Compound  Space group  Functional  Bulk modulus B [GPa]
LaY3Sc4O12  Pm, no. 6  r2SCAN  175
Co5Ru11  P4/mmm, no. 123  r2SCAN  234